DFT results

Tl2MnGaSe4 [I-4] was studied in r2SCAN+rVV10, where its valence-band hole effective mass within the ab plane equals 1.6 m_e and its c-axis hole mass m_h,c equals 4.1 m_e. Within r2SCAN+rVV10, C10H19NO [P21] is found to have an electron effective mass m* of 2.30 m_e. Ca2Pt4P3 [I-4m2] was studied in DFT (r2SCAN), where its worst-axis resistivity scaling figure of merit ρ_0 × λ equals 46.0 ×10⁻¹⁶ Ω m². Within DFT (r2SCAN), Hf3Ru5B2 [P4/mbm] is found to have a mean imaginary part of the interband dielectric function from 800 to 2500 nm of 24.